Calculated properties

[r²SCAN+rVV10] Tl2MnCl2Br4 in No. 139, (101) surface, 22.8 Å thick layer (remark: doubtful: it includes the strain energy of another functional's geometry): surface energy = 0.16 J/m2
[MS-B86bl] BaMgBiH in P4/nmm, (100) surface, 9.4 Å film: ionization energy = 3.18 eV
[r2SCAN meta-GGA] In3Sb2 (indium antimonide) in No. 164: density of states within about 0.2 eV of the Fermi level = 0.335 states/eV per atom
[SevenNet-l3i5 (machine-learned potential)] TaVGe (tantalum vanadium germanide) in No. 189, Sn-for-vanadium substitution (Sn_V), sublattice concentration 1/9: substitution energy = 1.70 eV
[r2SCAN meta-GGA] BaIr8P4 (barium iridium phosphide) in No. 87, (110) surface, 7.3 Å thick layer: work function = 5.25 eV
[HSE06 hybrid DFT] indium sulphide (In2S3) in No. 109: computed widest gap near the Fermi level = 2.925 eV, computed gap between filled and empty levels = 2.925 eV; vs experiment: In2S3 (I41/amd): band gap = 2.1 eV
[PBEsol+DMFT] manganese aluminum (MnAl) in No. 221, Sc-for-Mn substitution (Sc_Mn), sublattice concentration 1/16: largest lasting moment of a d shell in the paramagnet = 2.575 μB, largest instantaneous moment of a d shell = 2.946 μB
[r2SCAN meta-GGA] intermetallic Mg5Al9 in No. 166: density of states within about 0.4 eV of the Fermi level = 0.390 states/eV per atom
[HSE06 hybrid DFT] TiSi2C3 in No. 8, Bi-for-Si substitution (Bi_Si) (site 1 of 4), sublattice concentration 1/16 (remark: doubtful: it includes the strain energy of another functional's geometry): substitution energy = 4.92 eV
[r2SCAN meta-GGA] Ba2MgAu3Ge4 (barium magnesium gold germanide) in No. 115: density of states within about 0.4 eV of the Fermi level = 0.354 states/eV per atom
[TM] ZnGePAs in I212121, Si substituting for Ge, 1 in 8 (remark: doubtful: it includes the strain energy of another functional's geometry): substitution energy = -0.29 eV
[optB86b-vdW] Al4GaB7P12 in No. 8, near pair (remark: doubtful: it includes the strain energy of another functional's geometry): interaction energy of the pair (negative for attraction) = -0.457 eV